{"compound": "TlBiO2", "space_group": "P2/c, #13", "method": "the Wannier-Mott model (on r2SCAN's masses and permittivity)", "remark": "by the Wannier-Mott model", "calculated E_b of the optical-gap exciton [eV]": 0.11}
{"compound": "K2Ge2O3", "space_group": "I213, #199", "method": "the Wannier-Mott model (on r2SCAN's masses and permittivity)", "remark": "by the Wannier-Mott model", "calculated E_b of the optical-gap exciton [eV]": 0.17}
{"compound": "MgSnI4", "space_group": "P-3m1, #164", "method": "the Wannier-Mott model (on r2SCAN's masses and permittivity)", "remark": "by the Wannier-Mott model", "calculated E_b of the optical-gap exciton [eV]": 0.19}